LAK on r2SCAN geometries run on amorphous multicomponent oxide with In, Ga and Zn cations in a mole ratio of 10:1:1, O atom (bonded to 3 In; 2.83 Å from the defect) at interstitial H (charge -1; as a hydroxyl; nearest metals In at 2.6 Å, In at 2.6 Å, In at 2.6 Å, In at 2.7 Å and In at 3.4 Å) (remark: such values missed their lab check; a learned potential made the glass; it may ionize in a larger cell; metals trap two of the electrons, and in HSE06 such forms are almost never as stable as charge +1) finished: ¹⁷O NMR quadrupolar coupling parameter C_Q = 5.38 MHz
DFT (PBEsol) run on a 3-atom Rh cluster on Ag(111), lowest form found, unreacted with the surface (remark: the same calculation in r2SCAN+rVV10 missed its lab check) finished: cluster binding energy per atom vs. separated adatoms on the surface (positive = bound) = 1.11 eV, reaction energy for cluster(N) → cluster(N−1) + isolated adatom, all adsorbed = 1.89 eV, E/atom above the bulk metal = 2.17 eV, cluster binding energy per atom with respect to atoms in vacuum (> 0 if bound) = 4.51 eV